Computed values

TiO2 in the rutile structure, (111) film at 25% of the full misfit strain on MoO2, space group C2/c; r2SCAN+rVV10 (remark: not checked against measurements); ΔE_strain relative to the unstrained structure: 7.2 meV per formula unit; average biaxial stress (+ tensile, − compressive): 2.8 GPa; in-plane film strain due to the basal lattice mismatch (positive if tensile): 1.44 %; in-plane strain ε_c imposed through lattice constant c (tensile > 0): -1.44 %
OH-terminated amorphous SiO2 (4.1 OH nm⁻²), reaction O-H* + RuCpEt(CO)2 → O-Ru(C5H5)(CO)2* + C2H6 (RuCpEt(CO)2 = dicarbonyl(cyclopentadienyl)(ethyl)ruthenium), A = 1.45 nm², P = 10 Pa; transition-state theory on optB88-vdW//r2SCAN+rVV10 (remark: r2SCAN+rVV10 missed its lab check on sticking probabilities; an approximate top, which may be no true saddle; one patch of a glass that a learned potential made; the slab has a lower form); log10(net TOF / s⁻¹) at 150 °C, without competing reactions: 1.0; log10(net TOF / s⁻¹) at 250 °C, without competing reactions: 0.6; log10(net TOF / s⁻¹) at 350 °C, without competing reactions: 0.4; log10(net TOF / s⁻¹) at 450 °C, without competing reactions: 0.2
amorphous InGaZnO4 of low density (5.53 g/cm³), Zn atom (bonded to 4 O; 2.77 Å from the defect) at interstitial H (charge -1; as H on metal; nearest metals Ga at 1.5 Å, Ga at 2.5 Å, Zn at 2.8 Å, Ga at 3.3 Å and Ga at 3.4 Å); HSE06 on r2SCAN geometries (remark: such values missed their lab check; a learned potential made the glass; usually not the lowest form at this charge; includes a lasting rearrangement of the glass); ⁶⁷Zn quadrupole coupling constant (C_Q): -15.0 MHz
Si substituting for Mo at the coincidence interface of tetragonal MoSi2(110) with two sheets of graphene, 0.71 nm² per antisite atom, surface-cell ratio 4:13, rotation angle 13.9°, 2.1% and 1.8% strain applied to graphene; RPBE+D4 (remark: the same calculation in r2SCAN missed its lab check; an idealized interface, with no sites tried inside the graphene); Rice–Wang ΔW per antisite atom segregated to the MoSi2 fracture surface (negative if embrittling): -0.25 eV
gas-phase reaction Hf(CH3O)(MeCp)2(CH3) → Hf(CH3O)(MeCp)2 + CH3; r2SCAN+rVV10//PBE0-D3(BJ) (remark: not checked against measurements); molar enthalpy of reaction at 298 K: 253.3 kJ mol⁻¹
silicon (Si), substitutional Al atom complexed with an interstitial Cr atom, charge 0, spin 5/2, about C3v symmetry, nucleus: Si with 4 Si at 2.36 Å, 4.53 Å from the atom with the most spin, mean of 3 alike; PBEsol on HSE06 geometries; site spin magnetisation (Voronoi-cell integration): 0.011 electrons
regular network In-O bond near the interface of a-InGaZn4O7 with an a-Al2O3 overlayer, 2.0 Å into the amorphous InGaZn4O7 from interface 2, total charge 0, reaction: among the atoms of In-O + HF, a step that breaks In-O, Zn-F, Zn-O, Zn-O, O-H and Al-O and forms In-F, Zn-O, Zn-O, Zn-F, O-Al, Al-O and O-H; HISS (remark: one path at one site in one model; a more direct path may be much lower; not checked against measurements); barrier for the forward reaction: 0.67 eV; activation energy for the reverse reaction, E_a,r: 1.47 eV
W native oxide, modeled as a-WO3 with 4.1 OH/nm², reaction O-H* + MoO2Cl2 → O-MoO2Cl* + HCl at a full inhibitor layer of acetic acid (bound by AcOH + OH* → C2H3O2* + H2O; 3.4 per nm²), less one molecule per cell,, A = 1.46 nm², P = 10 Pa; transition-state theory on optB88-vdW//r2SCAN+rVV10 (remark: not checked against measurements; a structure isn't fully relaxed; one patch of a glass that a learned potential made; with estimated vibrations); log10(net TOF / s⁻¹) at 250 °C, without competing reactions: -0.7; log10(net TOF / s⁻¹) at 400 °C, without competing reactions: -0.6; log10(net TOF / s⁻¹) at 550 °C, without competing reactions: -0.5
Hf-doped wurtzite Al0.75Sc0.25N with Hf on 6.25% of cation sites and charge-compensating vacancies on 2.08% of cation sites, (0001) film, ε_xx = ε_yy = +2%, single SQS cell (Al32Sc12Hf3N48), single ferroelectric domain; PBEsol (remark: the same calculation in r2SCAN+rVV10 missed its lab check; functionals disagree widely); piezoelectric charge constant d33,f of a clamped film, perpendicular to the film plane: 33.05 pm/V
wurtzite AlN alloyed with Sc at 33.3% of the cation sites, (0001) film, equibiaxial strain -2%, one SQS realization, cell contents Al32Sc16N48; r2SCAN (remark: not checked against measurements); longitudinal acoustic velocity along c (open circuit): 9.29 km/s
molybdenum (Mo) (Im-3m), coherent twin boundary with (112) as the twin plane, ε_⊥ = +3% (tension positive), energies as enthalpies at the resulting constant normal stress; r2SCAN (remark: rough); normal displacement across the fault (positive for expansion): 0.09 angstrom
gaseous Co(CO)2(NO), name: dicarbonyl(nitrosyl)cobalt; ωB97M-V//ωB97X-D3(BJ) (remark: spin-contaminated; not a one-electron transition, so may not be a spectrum's first strong band); energy change on structural relaxation of the cation after vertical ionization: -0.57 eV
gaseous CI2, name: diiodomethylene; r2SCAN-D4//ωB97X-D3(BJ) (remark: this method's mean absolute error is over its lab check's limit); vertical ionization energy: 8.52 eV
bare copper(100), reaction SiMe3(NMe2) → C5H14NSi* + H* (by C-H scission; SiMe3(NMe2) = (dimethylamino)trimethylsilane), in-plane cell area 1.01 nm²; optB88-vdW//r2SCAN+rVV10 (remark: not checked against measurements); energy change of reaction from isolated reactants to adsorbed products: -0.31 eV
OH-terminated amorphous HfO2 (6.7 OH nm⁻²), reaction Hf(NMe2)4 → HfC8H24N4(H)* (in which the surface's O-H bond parts, with what it took from the surface in brackets; Hf(NMe2)4 = tetrakis(dimethylamido)hafnium) at a full inhibitor layer of acetylacetone (enol) (bound by Hacac + OH* → C5H7O2* + H2O; 3.3 per nm²), less one molecule per cell,, A = 1.19 nm², P = 10 Pa; transition-state theory on r2SCAN+rVV10 (remark: not checked against measurements; from a constrained structure, not a true saddle; one patch of a glass that a learned potential made; the top may be a constrained point on the way into the layer; with estimated vibrations); Arrhenius activation energy referenced to the adsorbed state at 250 °C: 0.40 eV; log10 of the pre-exponential factor for the reaction from the adsorbed state in s⁻¹ at 250 °C: 8.8; log k (base 10, k in s⁻¹) for the surface reaction from the adsorbed state at 250 °C: 5.0; log10 of the reverse rate constant in s⁻¹ at 250 °C: 11.4; lg(r_f / s⁻¹) per site, reverse reaction excluded, T = 250 °C: -3.8
Cl2 + SiH2(SiH3)2 → SiH3Cl + SiH2Cl(SiH3) (in water), purely implicit solvation in pure water, undissociated molecules at 1 M; ωB97M-V/C-PCM//B3LYP-D4 (remark: checked against only a few measurements); reaction free energy at 25 °C: -352.6 kJ mol⁻¹